## SnS2 (stannic sulfide), nanosheet
HSE results
E_vac − E_CBM: 5.24 eV

## WMoTe4, nanosheet
GGA-PBEsol results
E_vac − E_CBM: 3.75 eV

## GeSb2STe3, nanosheet, +3% in-plane uniaxial strain perpendicular to the shortest lattice vector, other dimensions fixed
GGA-PBEsol results
remark: doubtful
E_vac − E_CBM: 4.75 eV

## BiSb3Se2Te4, nanosheet
HSE06@PBE results
E_vac − E_CBM: 4.28 eV